Simulation summary

We ran r2SCAN and HSE06 on trigonal CrO6TeZn [P-31c, trigonal] and found that its ω_LO,max is 734 cm^-1.
When CrVF6 [R-3] (at 600 K) is calculated with r2SCAN+U, the 50% quantile of the κ_L-weighted phonon frequency distribution for a 100 nm grain size is 98 cm^-1 and the 90% quantile of the κ_L-weighted phonon frequency distribution for a 100 nm grain size is 355 cm^-1.
We ran r2SCAN with spin–orbit coupling on holes in Mg2CdTe3 [Cc] and found that its 900 K Seebeck coefficient when doped to 1e+18 carriers per cubic centimeter is 677 uV/K, its 900 K Seebeck coefficient when doped to 1e+19 carriers per cubic centimeter is 479 uV/K, its 900 K Seebeck coefficient when doped to 1e+20 carriers per cubic centimeter is 284 uV/K and its 900 K Seebeck coefficient when doped to 1e+21 carriers per cubic centimeter is 111 uV/K.
We ran r2SCAN with spin–orbit coupling on electrons in SrY2O4 [Cmcm] and found that its 300 K Seebeck coefficient when doped to 1e+18 carriers per cubic centimeter is -463 uV/K, its 300 K Seebeck coefficient when doped to 1e+19 carriers per cubic centimeter is -269 uV/K, its 300 K Seebeck coefficient when doped to 1e+20 carriers per cubic centimeter is -103 uV/K and its 300 K Seebeck coefficient when doped to 1e+21 carriers per cubic centimeter is -25 uV/K.
When rhombohedral B6Ba7O18Pd [R-3, rhombohedral] (at 600 K) is calculated with r²SCAN, the κ_L is 0.90 W m-1 K-1, the isotope-pure lattice thermal conductivity (LTC) is 0.90 W m-1 K-1, the κ_L at 100 nm grain size is 0.84 W m-1 K-1, the lattice contribution to the thermal diffusivity is 0.37 mm²/s, the C_V/V is 2.46 MJ/(m³ K) and the C_v-weighted anharmonic phonon linewidth as % of frequency is 6.1.
We ran r²SCAN on monoclinic ordered Mg0.5Hg0.5S [Cm, monoclinic] and found that its low-frequency dielectric constant is 11.8.
When orthorhombic LiAsF6·H2O [Imma, orthorhombic] is calculated with r²SCAN, the √⟨u_a²⟩ of F at 298 K is 0.159 Å, the root-mean-square displacement of fluorine atoms along b at 298 K is 0.151 Å and the u_rms,∥c(F, 298 K) is 0.157 Å.
When monoclinic AgGaSeTe [Cc, monoclinic] is calculated with r2SCAN+rVV10 and r2SCAN (remark: signs depend on the cell's orientation), the piezoelectric constant e11 is -0.04 C/m2, the piezoelectric constant e12 is 0.07 C/m2, the piezoelectric constant e13 is 0.05 C/m2, the piezoelectric constant e15 is -0.19 C/m2, the piezoelectric constant e24 is 0.17 C/m2 and the piezoelectric constant e26 is 0.04 C/m2.
We ran r2SCAN with spin–orbit coupling on hole carriers in tetragonal LaTe2 (lanthanum ditelluride) [P4/nmm, tetragonal] (remark: The undoped crystal's own electrons and holes change the coefficient by 10 μV/K or more up to 10²⁰ per cm³ at 300 K, up to 10²¹ at 600 K and up to 10²¹ at 900 K, and the second set's often at heavier doping and lower temperature too. Those values hang on the overlap, and on giving electrons and holes the same relaxation time. r2SCAN can close a real gap) and found that its 900 K Seebeck coefficient when doped to 1e+18 carriers per cubic centimeter is 3 uV/K, its 900 K Seebeck coefficient when doped to 1e+19 carriers per cubic centimeter is 3 uV/K, its 900 K Seebeck coefficient when doped to 1e+20 carriers per cubic centimeter is 3 uV/K and its 900 K Seebeck coefficient when doped to 1e+21 carriers per cubic centimeter is 0 uV/K.
We ran r2SCAN+U on monoclinic Fe2O4Y [C2/m, monoclinic] and found that its dν/dP of the highest-wavenumber mode is 5.7 cm-1/GPa, its Grueneisen coefficient of the highest-lying vibrational mode is 1.37, its lowest mode gamma of vibrations at 50 cm-1 or higher is -0.1 and its bulk modulus is 159 GPa.
When hole carriers in tetragonal AgGa5S4Se4 [P-42m, tetragonal] is calculated with HSE06 with spin–orbit coupling, the 300 K Seebeck coefficient when doped to 1e+18 carriers per cubic centimeter is 619 uV/K, the 300 K Seebeck coefficient when doped to 1e+19 carriers per cubic centimeter is 421 uV/K, the 300 K Seebeck coefficient when doped to 1e+20 carriers per cubic centimeter is 223 uV/K and the 300 K Seebeck coefficient when doped to 1e+21 carriers per cubic centimeter is 51 uV/K.
When hole carriers in orthorhombic ZrS3 (zirconium trisulfide) [Cmcm, orthorhombic] is calculated with r2SCAN with spin–orbit coupling (remark: The undoped crystal's own electrons and holes change the coefficient by 10 μV/K or more up to 10¹⁸ per cm³ at 900 K, and the second set's often at heavier doping and lower temperature too. Those values hang on the gap, and on giving electrons and holes the same relaxation time. r2SCAN usually makes a gap too narrow. HSE06 gives these bands a gap of 1.82 eV), the 300 K Seebeck coefficient when doped to 1e+18 carriers per cubic centimeter is 616 uV/K, the 300 K Seebeck coefficient when doped to 1e+19 carriers per cubic centimeter is 418 uV/K, the 300 K Seebeck coefficient when doped to 1e+20 carriers per cubic centimeter is 226 uV/K and the 300 K Seebeck coefficient when doped to 1e+21 carriers per cubic centimeter is 81 uV/K.
We ran r²SCAN on rhombohedral Al2B2O7Sr [R32, rhombohedral] and found that its max. thickness-shear k² is 4.6 %, its largest thin-film piezoelectric coefficient e_31,f is 0.52 C/m2 and its maximum piezoelectric energy-harvesting figure of merit (FOM) is 5.2 GPa.
When monoclinic Ba12FeS20Si3 [Pm, monoclinic] is calculated with r2SCAN+rVV10, the average self-force constant of Ba is 68 N/m, the average self-force constant of Fe is 226 N/m, the average self-force constant of Si is 328 N/m and the average self-force constant of S is 110 N/m.
We ran r2SCAN+rVV10 on tetragonal ordered ZnTe0.5Se0.5 [P-4m2, tetragonal] and found that its zinc phonon band centre is 143 cm^-1, its tellurium phonon band centre is 122 cm^-1 and its selenium phonon band centre is 154 cm^-1.
We ran r2SCAN with spin–orbit coupling on CB electrons in CrVO4-type thallium(III) phosphate and found that its 300 K Seebeck coefficient when doped to 1e+18 carriers per cubic centimeter is -354 uV/K, its 300 K Seebeck coefficient when doped to 1e+19 carriers per cubic centimeter is -169 uV/K and its 300 K Seebeck coefficient when doped to 1e+20 carriers per cubic centimeter is -48 uV/K.